We ran HSE06 on Ag7IrF12 (P-1) and found that its theoretical band gap is 0.00 eV.

When Y2TaIr4Ga3 (P-4m2) is calculated with r²SCAN, the electrons per atom (filled shells, Y 4d) is 1.9, the band centre from the Fermi level (filled shells, Y 4d) is -2.79 eV, the electrons per atom (filled shells, Ta 5d) is 3.8, the band centre from the Fermi level (filled shells, Ta 5d) is -3.08 eV, the electrons per atom (filled shells, Ir 5d) is 8.0 and the band centre from the Fermi level (filled shells, Ir 5d) is -2.95 eV.

We ran r²SCAN on LaGa5 (I4/mmm) and found that its resistivity times mean free path along worst axis is 77.8 ×10⁻¹⁶ Ω m².

When ScTiIrO6 (P-31c) is calculated with r²SCAN, the cohesive energy with spin-orbit coupling is 6.01 eV/atom.